First-principles data

Crystal; Space group; Case; experiment; Method; Remark; Result
BaGa4 intermetallic; I4/mmm, tetragonal; -; -; HSE06; -; theoretical energy band gap 0.00 eV
Ta2MoAl8Ni intermetallic; P3m1, trigonal; -; -; N12-SX; -; electronic DOS in a window of about ±0.4 eV centered on the Fermi energy 0.194 states/eV per atom
Y-124 (Y-124); -; -; -; PBEsol+DMFT; -; "largest paramagnetic-state d-shell local moment at long times 0.486 μB; maximum equal-time d-shell moment 0.904 μB"
In8As3Sb5; Cm, monoclinic; -; -; HSE06; -; theoretical gap between the highest occupied and lowest unoccupied levels 0.064 eV
Cd3Zn4O7; R3m; neutral Cd vacancy (site 2 of 3), 42-atom cell, from the pure elements; -; SevenNet-0 (machine-learned potential); -; energy of formation 4.50 eV
TiVFeCo intermetallic; F-43m, cubic; -; -; BEEF-vdW; -; total magnetic moment per atom 0.45 Bohr magnetons per atom
magnesium aluminum indium telluride (Mg2AlIn3Te8); C2, monoclinic; -; -; WC; -; harmonic average of the effective mass of holes over crystal directions 0.488 mₑ
Magnéli phase Ti8O15; -; N_O defect (site 14 of 15), 1 out of 30; -; r2SCAN; -; "unit-cell parameter a 5.531 Å; cell parameter along the b axis 7.116 Å; c 13.39 Å; average distance from the impurity site to the 3 nearest atoms 1.901 Å; per-atom volume change ΔV/V_0 -0.070 %"
TiAl7 intermetallic; Fm-3m, cubic; neutral Ti_Al defect (next to 10 Al and 2 Ti), calculated in a cell of 32 atoms; -; PBEsol+DMFT; -; "largest paramagnetic-state d-shell local moment at long times 0.189 μB; maximum equal-time d-shell moment 1.693 μB"
Au2CuSn3 intermetallic; C2/m, monoclinic; (100) surface, d_slab = 13.0 Å; -; r2SCAN; -; surface energy σ 0.84 J/m2
palladium gold antimonide (Pd3AuSb8); R-3, rhombohedral; In_Sb defect (next to 1 Au, 2 Pd and 1 Sb), 1 out of 16; -; r2SCAN; -; electronic DOS in a window of about ±0.4 eV centered on the Fermi energy 0.347 states/eV per atom
potassium iodide; Fm-3m, cubic; -; bulk modulus = 11.7 GPa; AM05; -; bulk modulus K 10 GPa
zirconium titanium silicide (ZrTiSi4); P-1, triclinic; (010) surface, d_slab = 10.0 Å; -; PBEsol; -; theoretical energy band gap 0.00 eV
Fe4NiAl5 intermetallic; P4/mmm, tetragonal; -; -; BEEF-vdW; -; total magnetic moment per atom 0.05 Bohr magnetons per atom
PtAu3 intermetallic; C2/m, monoclinic; neutral H_i defect, 32-site supercell, μ_Pt at the Pt-rich limit; -; PBEsol; -; energy of formation 0.41 eV
titanium vanadium oxide (TiVO3); R32, rhombohedral; neutral Va_V defect, calculated in a cell of 40 atoms; -; TM; doubtful: the moment doesn't fit the electron count, so bands are partly filled on this k-mesh; "net magnetic moment of the simulation cell (spin only) 2.291 μB; maximum spin magnetic moment on a single atom 1.848 μB"
Zr2V3Al intermetallic; R-3m, rhombohedral; Si_Al defect, 1 out of 4; -; HSE06; -; substitution energy -1.31 eV
Ba3Ag8Ga3 intermetallic; P-1, triclinic; Ca_Ba defect (17-fold site), 1 out of 6; -; PBEsol; -; electronic DOS in a window of about ±0.4 eV centered on the Fermi energy 0.466 states/eV per atom
NiAl2 intermetallic; Immm, orthorhombic; (100) surface, d_slab = 4.7 Å; -; vdW-DF-cx; doubtful: it includes the strain energy of another functional's geometry; surface energy σ 1.94 J/m2
Ag2GeS2Se; Cmc21, orthorhombic; -; -; r2SCAN; doubtful; harmonic average of the effective mass of holes over crystal directions 0.830 mₑ
Mg7ZnSeTe7; Pmm2; -; -; PET-OMat-S (machine-learned potential); -; "v_t (polycrystal) 1.803 km s⁻¹; Debye temperature from elastic constants 188.2 K"
platinum cobalt germanide (PtCoGe); P3m1, trigonal; (11-20) surface, d_slab = 6.1 Å; -; BEEF-vdW; doubtful: it includes the strain energy of another functional's geometry; surface energy σ 1.15 J/m2
Ca2NiTe4O10Cl2; P-1; neutral Cl vacancy, 38-atom cell, from the pure elements; -; SOGGA; doubtful: it includes the strain energy of another functional's geometry; energy of formation 2.40 eV
Mg2PdZn5; I4/mmm; neutral Pd vacancy, 32-atom cell; -; r²SCAN+SOC; -; electronic DOS in a window of about ±0.4 eV centered on the Fermi energy 0.301 states/eV per atom
TaRu3 intermetallic; P63/mmc, hexagonal; neutral Ta_Ru defect, 24-site supercell, μ_Ru at the Ru-rich limit; -; HSE06; doubtful: it includes the strain energy of another functional's geometry; energy of formation 0.29 eV
magnesium zinc sulfide (MgZn3S4); Cm, monoclinic; Hg_Zn defect (site 1 of 3), 1 out of 12; -; r2SCAN; -; "unit-cell parameter a 14.34 Å; cell parameter along the b axis 3.880 Å; c 6.728 Å; average distance from the impurity site to the 4 nearest atoms 2.527 Å; per-atom volume change ΔV/V_0 1.796 %"
beta-yttrium disilicate; C2/m, monoclinic; Ti_Si defect, 1 out of 6; -; vdW-DF-C09; doubtful: it includes the strain energy of another functional's geometry; substitution energy -0.71 eV
Sc2IrCoGa4 intermetallic; Amm2, orthorhombic; -; -; HSE06; doubtful: it includes the strain energy of another functional's geometry; E_form -0.63 eV atom⁻¹
Ag3Cu4 intermetallic; R3, rhombohedral; Fe_Cu defect (site 1 of 2), 1 out of 16; -; SevenNet-l3i5 (machine-learned potential); -; substitution energy 0.65 eV
iron nickel telluride (FeNiTe); -; Co_Fe defect in a sheet, 1 out of 8; -; PBEsol; -; "electronic DOS in a window of about ±0.4 eV centered on the Fermi energy 0.765 states/eV per atom; spin polarisation near the Fermi level -19.22 %; net magnetic moment of the simulation cell (spin only) 18.65 μB; maximum spin magnetic moment on a single atom 2.410 μB"
tungsten molybdenum sulfide (WMo4S10); Cm, monoclinic; nanosheet, 2-layer; Mo0.8W0.2S2 (alloy, P63/mmc): optical gap = 1.82 eV (monolayer, PL emission energy, photoluminescence); rVV10; -; theoretical energy band gap 1.10 eV
W5MoAl2 intermetallic; P-4m2, tetragonal; -; -; PET-OMat-S (machine-learned potential); -; "elastic stiffness coefficient c44 90.02 GPa; Poisson's ratio ν_H in the Hill approximation 0.290; polycrystalline P-wave velocity 5.271 km s⁻¹; v_t (polycrystal) 2.869 km s⁻¹; Debye temperature from elastic constants 381.3 K"